Simulation summary

| Crystal | Space group | Case | Method | Result |
|---|---|---|---|---|
| GaHf3N2 | P63/mmc, hexagonal | (20-21) facet | r²SCAN+rVV10 | surface energy 2.1 J/m² |
| Ta6Fe7 μ phase | - | - | DFT (r2SCAN) | density 13.21 g/cm³; energy above competing phases -4 meV/atom; cohesive energy 6.28 eV/atom; states at Fermi level 0.78 per eV per atom |
| Zn2TeSe | R3m | - | r²SCAN+rVV10 | binding energy of a hydrogen-like donor 17.8 meV; orbital radius of a hydrogen-like donor 39.8 Å; static permittivity that screens a point charge 10.1 |
| La2MoN3 | Immm, orthorhombic | (101) facet | DFT (r2SCAN) | surface energy 1.2 J/m² |